- sodium tantalum niobium oxide Na<sub>2</sub>TaNbO<sub>6</sub> (P4/mmm), at 12 gigapascals: DFT (PBEsol) enthalpy relative to the Pmm2 structure 1.51 meV/atom